Calculated properties

Pt2 Si3 [No. 194], r2SCAN structure by HSE06 + Boltzmann transport with a constant mean free path (remark: not checked against measurements) → transverse orbital magnetoresistance Δρ/ρ at Bλ = 100 T nm (averaged over three axes) 1.3 %, transverse orbital magnetoresistance Δρ/ρ at Bλ = 1000 T nm (averaged over three axes) 32 %, orbital Δρ_∥/ρ_0 averaged over three axes at Bℓ = 100 T·nm 0.41 %, orbital Δρ_∥/ρ_0 averaged over three axes at Bℓ = 1000 T·nm 8.1 %